Within r²SCAN, a Pt-on-Al substitution (Pt$_{Al}$) in α-alumina (charge +1, atom: Al with 6 O at 1.82 to 2.06 Å, 2.7 Å from the defect) is found to have a net Bader charge on Al in the ground state of 2.51 e and an Al Bader charge variation ΔQ with respect to the perfect lattice of 0.00 e.

Within r2SCAN+rVV10, polar orthorhombic (Pca21) Hf0.5Zr0.5O2 with Lu on 12.5% of the cation sites and compensating vacancies on 3.12% of the O sites (stress-free, one quasi-random Hf14Zr14Lu4O62 cell, single domain, axis 1 the long one and 3 along the polarization as counted from fluorite) (remark: not checked against measurements; functionals disagree widely) is found to have a piezoelectric stress coefficient e$_{33}$ of -0.65 C m⁻².

Within RPBE, a Sn substitutional (Sn$_{Fe}$) in alpha-iron (remark: this method missed its lab check) is found to have a relaxation volume ΔV$_{rel}$ of 12.2 Å^3, a slope of the defect formation energy versus biaxial strain in the (110) plane (tensile positive) of -150 meV/% and a strain derivative of the defect formation energy under uniaxial tension along [100] of -40 meV/%.

the gas-phase ligand-exchange reaction MoO$_{2}$I$_{2}$ + SiH$_{2}$Cl$_{2}$ → MoO$_{2}$ClI + SiH$_{2}$ClI was studied in transition-state theory with Eckart tunneling on PBE0-D3(BJ)//ωB97X-D3(BJ) (remark: not checked against measurements), where its log₁₀ of the second-order rate constant (cm³ molecule⁻¹ s⁻¹) in the infinite-pressure limit at 100 °C equals -29.1, its log₁₀ of the second-order rate constant (cm³ molecule⁻¹ s⁻¹) in the infinite-pressure limit at 200 °C equals -26.1, its log₁₀ of the second-order rate constant (cm³ molecule⁻¹ s⁻¹) in the infinite-pressure limit at 300 °C equals -24.1 and its log₁₀ of the second-order rate constant (cm³ molecule⁻¹ s⁻¹) in the infinite-pressure limit at 400 °C equals -22.8.

The undissociated 60° dislocation in aluminum phosphide [No. 216] (Burgers vector 1/2⟨110⟩, line along ⟨110⟩, glide plane (111), core structure: glide set, with a 5/7 ring and a single period, dipole array with cores 19 Å apart) was studied in r²SCAN (remark: not checked against measurements), where its minimum bond angle at the P core equals 82 deg, its maximum bond angle at the P core equals 134 deg, its min. ΔV$_{Voronoi}$/V$_{bulk}$, P core equals -7.9 % and its upper limit of the per-atom Voronoi volume change with respect to the perfect crystal, P core equals 9.1 %.

the gas-phase dissociative ionization e⁻ + Zr(NEt2)2 → Zr(NEt2)⁺ (rearranged) + NEt2 + 2 e⁻ was studied in r2SCAN-D4//ωB97X-D3(BJ) (remark: not checked against measurements; a ground state's spin is unsure), where its thermochemical reaction threshold ΔE(0 K) equals 9.12 eV.

Within PBE0-D3(BJ)/SMD//B3LYP-D4, Si-N bond scission by aqueous HF in SiF$_{3}$-N(SiH$_{3}$)$_{2}$ (a model cluster for Si3N4) (3 additional explicit water molecules, 1 M etchant, associative mechanism) (remark: this method missed its lab check) is found to have a ΔG(INT3, adduct) vs. separated reactants at 25 °C of -20.8 kJ mol⁻¹, a TS4 Gibbs energy ΔG referenced to the separate reactants at 25 °C (Si–N bond rupture) of -10.2 kJ mol⁻¹ and a G$_{rel}$ of the product complex (25 °C, reference: infinitely separated reactants) of -34.1 kJ mol⁻¹.

Within r2SCAN with HSE06 band edges + a polaron self-interaction correction, Ba on In's site in ZnInGaO4 [R3m] (remark: the host's gap may be too narrow; this method missed its lab check) is found to have an acceptor ionization energy (0/-1) of 0.74 eV and a charge-state transition level (0/-1) under the CBM of 2.29 eV.

an antiparallel bilayer of ZrSe2 on GaSe midway between AbbA BaC and AbbA CbA stacking (stacking listed bottom to top, anions in uppercase, layers strained to a common in-plane lattice constant) was studied in HSE06-D3(BJ) on r2SCAN+rVV10 geometries (remark: not checked against measurements), where its ΔV (top vacuum − bottom vacuum) equals -45.6 mV.

The reaction Al(acac)2* + F* + Sn(acac)2(g) → Al(acac)3* + SnF(acac)(g) at the added Al atom (originally bonded to 5 F) on α-AlF$_{3}$(01$\bar{1}$2) with one extra AlF$_{3}$ formula unit (1.92 nm^2 surface supercell) was studied in r2SCAN+rVV10 (remark: not checked against measurements; a state may be metastable; crowded by its periodic images), where its ligand-uptake reaction energy equals -0.41 eV.

Within PBE0-D3(BJ)//ωB97X-D3(BJ), the gas-phase ligand-exchange reaction Ir(CH$_{2}$CHCH$_{2}$)(CO)$_{3}$ + BH$_{3}$ → IrH(CO)$_{3}$ + BH$_{2}$CH$_{2}$CHCH$_{2}$ (remark: not checked against measurements; a lower saddle may exist) is found to have a Δ‡H at 298 K (singlet PES, referenced to separated reactants) of 30.3 kJ mol⁻¹.

the reaction Ru(PhEt)(chd)* → Ru(cyclo[C(CHCH3)CHCHCHCHCH])(chd)* + H* on Ru(0001) precovered with 7.5 NH per nm² (1.59 nm² cell, PhEt: ethylbenzene, chd: 1,3-cyclohexadiene) was studied in harmonic transition-state theory on RPBE//rev-vdW-DF2 (remark: any barrier to entering the layer is left out; may be too fast, as any rise to the separated fragments isn't counted), where its log10 of the reactive uptake coefficient at 300 °C, excluding site blocking by the layer equals -26.6.

the gas-phase reaction MoOCl4 + B(OH)(OSiH3)2 → Mo(OB(OSiH3)2)(OH)Cl4 (second reactant: a molecular model of boron's hydroxyl; surface modeled: silica) was studied in r2SCAN-D4//ωB97X-D3(BJ) (remark: not checked against measurements), where its Δ$_{r}$H(298 K) equals 44.8 kJ mol⁻¹.

Within r²SCAN, an O atom (bonded to 1 In, 1 Ga and 1 Zn; 2.73 Å from the defect) at an O vacancy holding one H (charge +1; as H on metal; the missing O was bonded to 1 Ga and 2 Zn; nearest metals Ga at 1.8 Å, Zn at 1.9 Å, Zn at 2.3 Å, Zn at 2.6 Å and Ga at 3.3 Å) in a-InGaZnO (In:Ga:Zn = 1:3:6) (remark: such values missed their lab check; a learned potential made the glass) is found to have a C_Q(¹⁷O) of 4.35 MHz and a quadrupole asymmetry parameter η of 0.50.

Within HSE06 (partly with r2SCAN force constants) + T-matrix and Boltzmann transport, a Ge-on-As substitution (Ge$_{As}$) in zinc-blende boron arsenide (-1 charge state, 1 × 10²⁰ defects per cm³, excluding phonon scattering by free carriers) (remark: the same calculation in r2SCAN missed its lab check on dopants that give free carriers; the change in the bonds probably reaches beyond the atoms calculated) is found to have a 300 K lattice thermal conductivity with phonon MFPs boundary-limited to 20 nm of 24.8 W/m·K, a 300 K lattice thermal conductivity with phonon MFPs boundary-limited to 100 nm of 106 W/m·K and a 300 K lattice thermal conductivity with phonon MFPs boundary-limited to 1000 nm of 474 W/m·K.

Within r²SCAN, a Ga atom (neighbours O at 1.86, 1.87, 2.00 and 2.09 Å; nearest metal Ga at 3.01 Å; 1.81 Å from the defect) with the most spin in its sphere at an O vacancy (charge +1; the missing O was bonded to 3 Ga; nearest metals Ga at 1.8 Å, Ga at 2.0 Å, Ga at 2.2 Å, Ga at 3.1 Å and Zn at 3.1 Å) in amorphous In-Ga-Zn oxide (In:Ga:Zn = 1:4:1) (remark: a learned potential made the glass; it may ionize in a larger cell; this form is never the stable one in HSE06) is found to have a local s spin magnetization inside the PAW sphere of 0.117 electrons, a p-projected spin density integrated over the atomic PAW sphere of 0.079 electrons and a l = 2 spin population in the atom's PAW augmentation sphere of 0.003 electrons.